{"compound": "PbNb2O6", "space_group": "Amm2", "method": "r²SCAN", "formation energy [eV/atom]": -2.57}
{"compound": "rubidium lithium indium fluoride Rb2LiInF6", "space_group": "Fm-3m, No. 225", "method": "HSE", "magnetic moment [μB/atom]": 0.00}